Calculated properties

Compound & Symmetry & Functional & Frequency of the lowest Γ-point optical mode (negative values denote imaginary frequencies) [cm^-1] & Average electronic part of the relative permittivity & Polarization-averaged long-wavelength refractive index & Extraordinary minus ordinary refractive index \\
\hline
BaMgSe2O6 & R-3 & PBEsol & 59.50 & 3.491 & 1.868 & -0.144 \\